{"formula": "YGe3", "sg": "Cmcm", "xc": "r²SCAN+D3(BJ)-ATM", "volume per atom [Å3/atom]": 20.4}